crystal  space group  case  functional  remark  result
monoclinic hafnium(IV) oxide  -  O monovacancy next to a substitutional Sc impurity at the Hf site, O site (3 × Hf, 2.04–2.14 Å), q = +1  r2SCAN meta-GGA  -  Bader partial charge q on one oxygen atom lying 2.0 Å from the defect center -1.31 e; Bader partial charge q on one oxygen atom lying 2.1 Å from the defect center -1.30 e; Bader partial charge q on one oxygen atom lying 2.3 Å from the defect center -1.35 e; Bader partial charge q on one oxygen atom lying 2.4 Å from the defect center -1.35 e; Bader partial charge q on one hafnium atom lying 2.8 Å from the defect center 2.61 e; Bader partial charge q on one oxygen atom lying 2.9 Å from the defect center -1.31 e
bixbyite yttrium sesquioxide  -  substitutional Si impurity at the Y site next to a substitutional F impurity at the O site, Y site (6 × O, 2.25–2.33 Å), q = +2  r2SCAN meta-GGA  -  O Bader charge (mean of 3 atoms, 3.6 Å from defect centre) -1.45 e; Bader partial charge q on one oxygen atom lying 4.0 Å from the defect center -1.45 e; Bader partial charge q on one yttrium atom lying 4.1 Å from the defect center 2.19 e; Bader partial charge q on one oxygen atom lying 4.2 Å from the defect center -1.46 e; Bader partial charge q on one oxygen atom lying 4.3 Å from the defect center -1.45 e; Bader partial charge q on one yttrium atom lying 4.4 Å from the defect center 2.19 e
monoclinic zirconium(IV) oxide  P2_1/c, no. 14  H in an interstitial position next to a substitutional Hf impurity at the Zr site, q = -1  r2SCAN meta-GGA  -  Bader partial charge q on one oxygen atom lying 2.9 Å from the defect center -1.34 e; Bader partial charge q on one oxygen atom lying 3.0 Å from the defect center -1.36 e; Bader partial charge q on one oxygen atom lying 3.1 Å from the defect center -1.30 e; Bader partial charge q on one oxygen atom lying 3.2 Å from the defect center -1.30 e; Bader partial charge q on one oxygen atom lying 3.4 Å from the defect center -1.36 e; Bader partial charge q on one oxygen atom lying 3.6 Å from the defect center -1.29 e
α-cristobalite SiO2(101) with 4.9 OCH3 per nm²  -  surface O atom (bonded to C and Si, and to Al of the adsorbate; 0.9 Å below the adsorbate-free surface's top heavy atom) beside reacted AlCl3 (split into AlCl2 (on O) and CH3Cl (with CH3 from the slab, with no bond to the surface)), coverage 0.61 per nm²  r²SCAN on r²SCAN+rVV10 geometries  other products may be lower  ground-state QTAIM charge of O -1.43 e; Bader atomic charge q(O) in the core-hole final state, hole charge counted -0.83 e
argutite (germanium(IV) oxide)  -  O monovacancy next to a substitutional Ga impurity at the Ge site, q = -1  r2SCAN meta-GGA  the vacancy's electrons may be shared out unevenly  Bader partial charge q on one oxygen atom lying 3.5 Å from the defect center -1.28 e
α-Al2O3  R-3c  Cl on O's site next to Zn on Al's site, charge 0  r2SCAN meta-GGA  -  Bader partial charge q on one oxygen atom lying 4.3 Å from the defect center -1.68 e; Bader partial charge q on one oxygen atom lying 4.8 Å from the defect center -1.68 e; Bader partial charge q on one oxygen atom lying 5.0 Å from the defect center -1.68 e